{"formula": "CsRbLiSb", "sg": "P2_1/m", "xc": "rMGGAC", "theoretical bandgap [eV]": 1.93}
{"formula": "HfSTe", "sg": "P21/m", "xc": "rev-vdW-DF2", "density of electronic states g(E) within roughly 0.2 eV on either side of the Fermi level [states/eV per atom]": 0.128}
{"formula": "CaIrO3 (calcium iridate)", "sg": "R-3", "xc": "HSE06", "remark": "doubtful: it includes the strain energy of another functional's geometry", "heat of formation [eV per atom]": -1.62}
{"formula": "Li2SrO2", "sg": "P-3m1", "xc": "rigid-ion Morse (force field)", "compression modulus [GPa]": 87}